DFT results

* triclinic Pb₇S₅Se₂ (P-1): SevenNet-l3i5 (machine-learned potential) B_0 50 GPa
* tetragonal V₅MoMn₄ (P4/mmm): PET-OMat-S (machine-learned potential) B_0 217 GPa
* monoclinic Sr₂Ni₆Sn (C2/m): r²SCAN B_0 83 GPa
* cubic Hf₆PdSb (Pm-3): PBEsol B_0 128 GPa
* Ta4Pd (Fmmm): PET-OMat-S (machine-learned potential) B_0 191 GPa
* orthorhombic Zr₄CN₂O (Cmmm): r²SCAN B_0 232 GPa
* trigonal SrMgAg₂Ga₂ (P-3m1): PBEsol B_0 58 GPa
* Rh2CoCu2Al5 (Amm2): PBEsol B_0 172 GPa
* monoclinic In₅Ga₃TeSe₇ (Pm): PET-OMAD-S+D3(BJ) (machine-learned potential) B_0 35 GPa
* cubic MnBe₃Se₄ (P-43m): SevenNet-l3i5 (machine-learned potential) (remark: not the ground state) B_0 69 GPa
* CaPb4S5 (Immm): PBEsol B_0 60 GPa
* rhombohedral VS₂ (R3m): r2SCAN+D3(BJ) B_0 50 GPa
* tetragonal YNiSiN (P4/nmm): PBEsol B_0 164 GPa
* monoclinic Hf₅Te₄Se₄ (C2/m): MACE-MPA-0 (machine-learned potential) B_0 50 GPa
* hexagonal Ba₂SrAu₆ (P6/mmm): PET-OMAD-S (machine-learned potential) B_0 51 GPa
* Rb2PBr5 (I4mm): PET-OMat-S (machine-learned potential) B_0 9 GPa